Simulation summary

NaNiAlO$_4$ [P2/m] / r2SCAN+rVV10 / computed E$_g$ 1.18 eV
scheelite HfGeO$_4$ / DD-RSH-CAM with spin-orbit coupling / computed E$_g$ 7.56 eV
KBaAl4Si4 [P4/mmm] / r²SCAN / computed E$_g$ 0.00 eV
MnSnO$_4$ [P2/c] / PBE+U / computed E$_g$ 0.84 eV